Compound & Space group & Theory & Enthalpy of formation [eV per atom] \\
\hline
In3GaP2As2 & Cm & SCAN+rVV10 & -0.3 \\